DFT results

1. amorphous SiO$_{2}$ surface with an OH density of 4.1 nm⁻², reaction O-H* + Ge2H6 → O-GeH2(GeH3)* + H2, surface cell area 1.45 nm²: ωB97M-V//r2SCAN+rVV10 with a CCSD(T) cluster correction (remark: r2SCAN+rVV10 missed its lab check on barriers; one patch of a glass that a learned potential made; the slab has a lower form) transition-state energy (relative to the separated reactants) 1.39 eV